Calculated properties

[HSE] Lu₂RuO₆ in #15: E_f = -2.4 eV atom⁻¹
[r²SCAN+rVV10] LiBiSe₂ in #156: elastic shear modulus = 11 GPa, E-modulus = 31 GPa
[r²SCAN+rVV10] SnSe₅ in #12: bulk modulus K = 33 GPa
[HSE] Fe₃TcO₈ in #5: calculated Eg = 1.3 eV
[r²SCAN] NbFeBe₄ in #216: E_f = -0.2 eV atom⁻¹
[r²SCAN] YCo₂NiZn₂ in #65: bulk modulus K = 114 GPa
[PBEsol+DMFT at 600 K with a fixed double counting] TiMo4Mn3 in R-3m, double counting: fixed, kelvin: 600: magnetic-ion character at the poorer band edge in DMFT, set to 0 if gapless or if a wide band determines the gap = 0.00 %
[r²SCAN] GaTiN₂ in #156: E_f = -1.2 eV atom⁻¹